{"formula": "2H-WSe2:S (P63/mmc, [S] = 6.7×10²⁰ cm⁻³, 2.08% of Se sites)", "case": "bulk layered crystal, periodic array of neutral dopants, at the undoped r2SCAN+rVV10 lattice, site symmetry 3m", "xc": "r2SCAN+rVV10", "remark": "not checked against measurements", "average first-shell distance around sulfur [angstrom]": 2.411, "displacement of the S atom from its ideal lattice site [angstrom]": 0.17, "mean bond distance between the atom to be replaced and its first neighbours in the perfect host crystal [angstrom]": 2.533}
{"formula": "SiH3CH3(ads) on TaSi2(10-12) (Si-term., 3.9 N(CH3)2/nm² preadsorbed)", "case": "1.53 nm² cell", "xc": "r2SCAN+rVV10//rev-vdW-DF2", "remark": "the same calculation in rev-vdW-DF2 missed its lab check on clean surfaces; an adsorbed state may be short-lived", "energy of adsorption (negative = exothermic) [eV]": -0.28}
{"formula": "bare Ge(100), with buckled dimers (p(2×2))", "case": "P atom (bonded to 3 H, and to Ge of the surface) of intact adsorbed PH3, coverage 0.78 per nm²", "xc": "PBEsol ΔSCF on r2SCAN+rVV10 geometries", "remark": "its lab check passed, but had no case like this", "P 2p3/2 binding energy (referenced to the vacuum level of the adsorbate-free surface, calibrated to one measured line) [eV]": 136.32}
{"formula": "K atom dissolved interstitially in amorphous HfSiO4", "case": "charge +1, mean over cells", "xc": "r2SCAN+rVV10 on r2SCAN geometries", "remark": "not checked against measurements; a learned potential made the glass; a lower path may be missing", "ΔE‡ for 10 Å migration from the lowest-energy site [eV]": 2.74}
{"formula": "gas-phase dissociative electron attachment e⁻ + TiCl3(dmp) → TiCl2(dmp)⁻ + Cl", "case": "dmp: 3-dimethylaminopropyl", "xc": "r2SCAN-D4//ωB97X-D3(BJ)", "remark": "not checked against measurements", "thermochemical reaction threshold ΔE(0 K) [eV]": 3.32}
{"formula": "amorphous In-Ga-Zn oxide (In:Ga:Zn = 2:2:1)", "case": "O atom (neighbours Ga at 1.84 Å (which has 4 O), Ga at 1.86 Å (4 O), In at 2.27 Å (5 O)), defect-free, quenched sample 6, 1 eV broadening, energy scale calibrated to ZnO's measured peak", "xc": "r2SCAN with half a core hole", "remark": "not checked against measurements; a learned potential made the glass", "oxygen K-edge photoabsorption cross section at peak 1 of 4 [Mb]": 0.97, "σ_abs at O K-edge peak 2 of 4 [Mb]": 1.03, "O K-edge absorption cross section at the 3rd of 4 peaks [Mb]": 0.77, "cross section at the 4th of 4 maxima in the O K-edge XANES [Mb]": 0.48}
{"formula": "wurtzite aluminum nitride", "sg": "P63mc, hexagonal", "case": "V_Al–S_N center, charge 0, spin 1, about Cs symmetry, nucleus: N with 4 Al at 1.89 to 1.90 Å, 2.9 Å from the atom with the most spin, mean of 2 alike, the higher in isotropic coupling's size of 2 such", "xc": "DD-PBE0 on HSE06 geometries", "a_iso(¹⁴N) [MHz]": 2.03, "¹⁴N dipolar HFCC A_dip (A∥ = A_iso + 2A_dip) [MHz]": 1.13, "¹⁴N NQCC [MHz]": 0.11, "spin density integrated over the atom's Voronoi cell [electrons]": 0.038}
{"formula": "bare (001) face of silicon in its (2×1) phase", "case": "reaction SiHCl3(g) → SiCl3* + H* (dissociative adsorption) at facing atoms of two dimer rows (bare Si and bare Si), 2.36 nm² cell", "xc": "transition-state theory on r2SCAN+rVV10", "remark": "this method missed its lab check on barriers; a bare dimer is flat rather than buckled in some state; a spin crossing wasn't calculated", "log10 surface reaction rate constant (s⁻¹, from the adsorbed state, 800 °C)": 8.9, "log10 surface reaction rate constant (s⁻¹, from the adsorbed state, 1000 °C)": 9.5}
{"formula": "ordered GeSe0.25S0.75", "sg": "P-1", "case": "germanium-site erbium, ordered-alloy cell, site 2i, S coordination number 3, mean interatomic distance to these S atoms 2.44 Å", "xc": "DD-RSH-CAM", "r_min(Er–S), charge state q = +1 [angstrom]": 2.71, "Er displacement from the ideal lattice site, charge state +1 [angstrom]": 0.44}
{"formula": "amorphous InGaZnO4 quenched at 3 K/ps", "case": "O atom (neighbours Ga at 1.81 Å (which has 4 O), In at 2.15 Å (5 O), In at 2.17 Å (7 O)), defect-free, quenched sample 6, 1 eV broadening, energy scale calibrated to ZnO's measured peak", "xc": "r2SCAN with half a core hole", "remark": "such values missed their lab check; a learned potential made the glass", "oxygen K-edge XAS onset (0.25 Mb cross-section threshold) [eV]": 531.45, "absorption-weighted mean photon energy ⟨E⟩ at the O K edge from 528 to 548 eV [eV]": 538.65, "O K-edge XAS peak position (1st of 3 peaks) [eV]": 535.0, "O K-edge absorption peak energy (2nd of 3 peaks) [eV]": 538.7, "O K-edge photoabsorption peak location (no. 3 of 3) [eV]": 544.9}
{"formula": "gas-phase dissociative ionization e⁻ + W(vtms)(CO)4 → W(vtms)(CO)3 + CO⁺ + 2 e⁻", "case": "vtms: vinyltrimethylsilane", "xc": "PBE0-D3(BJ)//ωB97X-D3(BJ)", "remark": "not checked against measurements", "thermochemical reaction threshold ΔE(0 K) [eV]": 15.60}
{"formula": "Ga-Zn-O in the amorphous phase (Ga:Zn at. ratio 2:1)", "case": "Zn atom (bonded to 3 O; 3.02 Å from the defect) at an O vacancy (charge +2; the missing O was bonded to 2 Ga and 1 Zn; nearest metals Zn at 2.6 Å, Zn at 3.0 Å, Ga at 3.1 Å, Ga at 3.2 Å and Ga at 3.6 Å)", "xc": "HSE06 on r2SCAN geometries", "remark": "such values missed their lab check; a learned potential made the glass", "C_Q(⁶⁷Zn) [MHz]": 55.1}
{"formula": "Mo((CH3)3CN)2(N(CH3)2)2* → Mo(CH3C(CH2)(CH3)N)((CH3)3CN)(N(CH3)2)2* + H* step on Mo(321) with a preadsorbed NH layer of 9.0 nm⁻²", "case": "1.67 nm² cell", "xc": "r2SCAN+rVV10//rev-vdW-DF2", "remark": "the same calculation in rev-vdW-DF2 missed its lab check on clean surfaces' barriers; the layer rearranges into a higher form than its reference, and a lower one may exist; it may split as it lands; the barrier may be far too high, as the path may not begin at the reactant's lowest pose; the search may have missed a lower arrangement of the layer", "reaction barrier measured from the adsorbed reactant [eV]": 2.36}
{"formula": "amorphous Si36O75H6 cell representing SiO2 with one OH per six silicon atoms", "case": "one Cl2 molecule", "xc": "rev-vdW-DF2 on r2SCAN+rVV10 geometries", "remark": "not checked against measurements; the glass is a bond-switching model; in some cells a lower path may be missing, or counted from a lower form of the glass", "median permeation activation energy E_P (5 cells, maximum along the most favorable pathway through the glass, measured from the free gas) [eV]": 1.35, "median percolation barrier for diffusion through 5 glass cells, each measured from its deepest site [eV]": 1.90}
{"formula": "the aqueous cleavage of the Si-N bond of SiF3-N(SiH3)2 (a cluster model of silicon nitride) by H2O2 (keeping its O-O bond)", "case": "3 further explicit waters, etchant at 1 mol/L, associative path", "xc": "B3LYP-D4/C-PCM", "remark": "this method missed its lab check; ωB97M-V's Si-N barriers are far below those from measured etch rates", "Gibbs free energy increase at 25 °C between the two points that define the ωB97M-V barrier [kJ mol⁻¹]": 58.7}
{"formula": "interstitial cobalt impurity in amorphous hydrogenated silicon-rich nitride (SiN:H, 13% H)", "case": "mean over cells' lowest sites", "xc": "r2SCAN+rVV10 on r2SCAN geometries", "remark": "not checked against measurements; the glass is a bond-switching model; charge or spin leaves the guest in some cells; inside a band", "(2+/+) CTL above the VBM [eV]": -0.38}
{"formula": "In-Zn-O in the amorphous phase (In:Zn at. ratio 5:1)", "case": "O atom (neighbours In at 2.13 Å (which has 5 O), In at 2.14 Å (5 O), In at 2.25 Å (6 O), In at 2.37 Å (6 O)), defect-free, quenched sample 1, rearranged to a lower form, 1 eV broadening, energy scale calibrated to ZnO's measured peak", "xc": "r2SCAN with half a core hole", "remark": "not checked against measurements; a learned potential made the glass", "oxygen K-edge photoabsorption cross section at peak 1 of 2 [Mb]": 1.44, "σ_abs at O K-edge peak 2 of 2 [Mb]": 0.88}
{"formula": "bare (111)-oriented palladium surface", "case": "surface Pd atom (bonded to 9 Pd, and to As of the adsorbate; level with the adsorbate-free surface's top heavy atom; one of 2 alike) beside reacted AsH3 (split into As (on Pd) and 3 × H (on Pd)), coverage 0.95 per nm²", "xc": "RPBE ΔSCF on r2SCAN+rVV10 geometries", "remark": "its lab check passed, but had no case like this; other products may be lower", "Pd 3d5/2 binding energy (referenced to the Fermi level, calibrated to one measured line) [eV]": 335.75, "E_B(Pd 3d5/2) − E_B(substrate Pd 3d5/2) [eV]": 0.66}
{"formula": "bare Ir(111) following oxygen adsorption, 23.6 × 10¹⁴ cm⁻² O added", "case": "0.76 nm² cell", "xc": "r2SCAN+rVV10", "remark": "a rebuilt layer, which a real surface needn't reach; from a provisional projection; r2SCAN+rVV10's magnetism here may be an artefact", "mean ICOHP before the modification step for the back bonds to iridium that remain intact, at a lifted surface iridium atom bonded to 4 of the added oxygen atoms [eV]": -1.57, "average ICOHP per intact back bond to Ir on the modified surface (raised surface Ir coordinated by 4 added O) [eV]": -1.43}
{"formula": "reaction in which aqueous H2O2 retains its O–O bond while splitting the Zr–N bond of a Zr(OH)3-NHZr(OH)3 cluster mimicking an oxidized zirconium nitride surface", "case": "3 further explicit waters, etchant at 1 mol/L, a path on which the metal first binds the new group", "xc": "PBE0-D3(BJ)/SMD//B3LYP-D4", "remark": "this method missed its lab check; includes the metal's uptake of water; the metal may hold too few waters; forms with a further bridge, which can be much lower, were left out", "free energy of the fourth transition state (Zr–N bond breaking with hydrogen transfer) with respect to the isolated reactants at 25 °C [kJ mol⁻¹]": -91.7}
{"formula": "bare (111)-oriented copper surface", "case": "surface Cu atom (bonded to 9 Cu, and to In of the adsorbate; level with the adsorbate-free surface's top heavy atom; one of 3 alike) beside the adsorbed product of the step InMe3 → InMe2* + Me*, coverage 1.14 per nm²", "xc": "r2SCAN+rVV10", "remark": "the product may have lower forms", "d_min(Cu–Cu) [angstrom]": 2.49, "d_max(Cu–Cu) [angstrom]": 2.54, "d(Cu–In_ads) [angstrom]": 2.66}
{"formula": "Al-P bond breaking by H2O in the water-solvated AlCl2(H2O)-PH2 cluster model of AlP", "case": "3 further explicit waters, in pure water, hydrolysis", "xc": "ωB97M-V/C-PCM//B3LYP-D4", "remark": "this method missed its lab check; the change with temperature is unreliable; the metal has fewer neighbors than in many solids, so may react far more easily than its film; the metal may hold too few waters; ωB97M-V's barriers on metals are below measured ones", "log10 k (Eyring, per bond, k in s⁻¹, 80 °C, pure water)": 7.2, "log10 k (Eyring, per bond, k in s⁻¹, 160 °C, pure water)": 7.4}
{"formula": "defect complex of an oxygen vacancy and an added hydrogen atom near the a-HfO2/a-SiO2 heterointerface", "case": "2.0 Å into the amorphous HfO2 from interface 1", "xc": "TASK", "remark": "one site in one model; the glass itself may hold the carrier; includes a wider rearrangement of the stack; the same calculation in HSE06 missed its lab check", "(+1/-1) charge transition level above the VBM of amorphous HfO2 [eV]": 4.41, "(-1/-3) charge transition level above the VBM of amorphous HfO2 [eV]": 4.44}
{"formula": "reaction Zr(CH3O)(MeCp)2(CH3)* → Zr(cyclo[C(CH2)CHCHCHCH])(CH3O)(MeCp)(CH3)* + H* on Al-terminated D023-ZrAl3(110)", "xc": "harmonic transition-state theory on optB88-vdW//rev-vdW-DF2", "remark": "the same calculation in rev-vdW-DF2 missed its lab check on barriers", "decadic logarithm of the forward rate coefficient in s⁻¹ at 200 °C": -3.1, "decadic logarithm of the forward rate coefficient in s⁻¹ at 300 °C": -0.4, "decadic logarithm of the forward rate coefficient in s⁻¹ at 400 °C": 1.6, "log10 k_b (s⁻¹ per site, unit coverages) at 300 °C": -1.0, "log10 of the reaction probability per incident gas molecule at 300 °C": -8.1}
{"formula": "amorphous SiO2 with 4.1 OH per nm²", "case": "C atom (in C4H13N2Si; bonded to 3 H and N; one of 4 alike) of the adsorbed product of the step O-H* + SiH(NMe2)3 → O-SiH(NMe2)2* + HNMe2, coverage 0.69 per nm²", "xc": "r2SCAN ΔSCF on r2SCAN+rVV10 geometries", "remark": "not checked against measurements; one small patch, and a learned potential made the glass; the surface is metastable, as it has a lower form; the product may have lower forms", "C 1s BE shift relative to C coordinated to 3 H and one N in tris(dimethylamino)silane (TDMAS) vapor [eV]": 0.17}
{"formula": "atomic phosphorus incorporated interstitially just below the (111)-oriented Pt surface", "case": "2.1 P atoms/nm², most stable site 2.15 to 4.3 Å deep", "xc": "rev-vdW-DF2", "remark": "a whole plane shifted sideways, so it may depend on the slab's size", "Δr_max (host atoms) [angstrom]": 1.39, "host-lattice strain energy [eV]": 2.72}
{"formula": "gaseous ZnMe(SH)", "case": "name: methyl(sulfanyl)zinc", "xc": "binary-encounter-Bethe (BEB) theory on Hartree-Fock orbitals with an ωB97M-V threshold", "remark": "this method missed its lab check", "total electron-impact ionization cross section at the peak [Å²]": 9.88}
{"formula": "clean (110)-oriented tungsten surface", "case": "one impact of a neutral 50 eV Ar atom, incident at 75° from the normal, on a line that passes 1.79 Å from W at the top and 1.24 Å from W at the top, slab at 0 K", "xc": "r2SCAN molecular dynamics", "remark": "one trajectory, not a mean", "largest depth attained by Ar along the inward normal from the uppermost host atom (negative above it) [angstrom]": -1.90, "r_min(projectile–W) over the trajectory [angstrom]": 2.04, "largest recoil energy imparted to any one tungsten atom of the target [eV]": 0.24}
{"formula": "saddle point for gas-phase formation of W(GeH2F)F5 from WF6 and GeH2 by insertion", "case": "singlet path, step 2 of 2", "xc": "ωB97X-V", "scissile W–F bond distance [angstrom]": 2.60, "Mayer bond order of the W–F bond broken in the reaction": 0.14, "separation of the tungsten and germanium atoms between which the reaction forms a bond [angstrom]": 2.58, "Mayer bond order of the W–Ge bond formed in the reaction": 0.89, "separation of the germanium and fluorine atoms between which the reaction forms a bond [angstrom]": 1.79, "Mayer bond order of the Ge–F bond formed in the reaction": 0.76}
{"formula": "aqueous cleavage of the Ga-O bond of Ga(OH)2(H2O)-OIn(OH)2(H2O) (a cluster model of an oxide of In, Ga, Zn or Sn, such as IGZO or ITO) by HF2⁻", "case": "3 further explicit waters, etchant at 1 mol/L, an alternative to the lowest path found, a path on which the metal first binds the new group", "xc": "ωB97M-V/C-PCM//B3LYP-D4", "remark": "this method missed its lab check; the metal has fewer neighbors than in many solids, so may react far more easily than its film; the metal may hold too few waters; ωB97M-V's barriers on metals are below measured ones; forms with a further bridge, which can be much lower, were left out", "ΔG‡(25 °C, largest rise from reactants or any earlier minimum) [kJ mol⁻¹]": 39.1}
{"formula": "amorphous Al2O3 surface with OH at an areal density of 7.2 nm⁻²", "case": "C atom (bonded to H and 2 C, and to Al of the surface) of adsorbed MgCp2 (with a ligand detached from its metal), coverage 0.90 per nm²", "xc": "r2SCAN on r2SCAN+rVV10 geometries", "remark": "one small patch, and a learned potential made the glass; the surface is metastable, as it has a lower form; partly dissociated, with a bond stretched by over 18%; a bond of the surface opens", "Bader charge on C in the ground state [e]": -0.52, "Bader charge on C in the core-hole state, including the charge of the hole [e]": -1.38, "Bader electron gain ΔN of the adsorbate in response to core ionization (overestimates the transferred charge)": 0.15}
{"formula": "outward migration of oxygen at the Ru(10-15) stepped surface", "case": "the most weakly bound atom of an adsorbed layer of 14.8 O atoms/nm² (15 per cell), with the others left on the surface, from its most stable site up to 2.15 Å deep to that on the surface", "xc": "r2SCAN+rVV10 on rescaled rev-vdW-DF2 geometries", "remark": "not checked against measurements; the highest saddle may be that of a move along the surface", "overall activation barrier E_a (not ZPE-corrected) [eV]": 0.73}